ordered CdS0.25Se0.75 (Pm), +1.6% biaxial strain in the (001) plane, other dimensions held by HSE06 -> ⟨dNN⟩ 2.632 Å, minimum first-shell coordination distance d_min of S 2.584 Å, longest S–X distance (X = first-shell neighbor) 2.610 Å
Ba5In (P4/mmm), +2.4% biaxial strain in the (100) plane, other dimensions held by r2SCAN -> ⟨dNN⟩ 4.022 Å, minimum first-shell coordination distance d_min of Ba 3.697 Å, longest Ba–X distance (X = first-shell neighbor) 4.873 Å
Ti2Ta (Cmcm), on the lattice of Ti2V by r2SCAN -> ⟨dNN⟩ 2.649 Å, mean Ta-site bond distance (CN = 12) 2.833 Å
Ti4PtCu (P4/mmm), on the lattice of Ti4PtAg by r2SCAN -> ⟨dNN⟩ 2.762 Å, mean Cu-site bond distance (CN = 12) 2.868 Å
Li2CuSb (F-43m), on the lattice of Li2PtSb by PBEsol -> ⟨dNN⟩ 2.718 Å, mean Cu-site bond distance (CN = 8) 2.718 Å
Al2GeS (I-42d), -1.5% biaxial strain in the (110) plane, other dimensions held by HSE06 -> ⟨dNN⟩ 2.395 Å, minimum first-shell coordination distance d_min of Ge 2.401 Å, longest Ge–X distance (X = first-shell neighbor) 2.408 Å
orthorhombic perovskite SrZrO3 (Pnma), +2% biaxial strain in the (001) plane, other dimensions held by r2SCAN -> ⟨dNN⟩ 2.210 Å, minimum first-shell coordination distance d_min of O 2.116 Å, longest O–X distance (X = first-shell neighbor) 2.133 Å
CaYAgSe3 (Cmcm), on the lattice of SrYAgSe3 by HSE06 -> ⟨dNN⟩ 2.740 Å, mean Ca-site bond distance (CN = 6) 3.156 Å